First-principles data

bare (0001)-oriented cobalt surface, ordered monolayer of the sulfonic acid C8H18O3S (R-SO3H → RSO3* + ½ H2, R = octyl), surface density 3.17 molecules per nm², 1 in each cell by r2SCAN+rVV10 on rev-vdW-DF2 geometries (remark: not checked against measurements; uncertain by about 0.2 μB) => change in the ferromagnetic slab's spin moment on coating 0.5 μB per molecule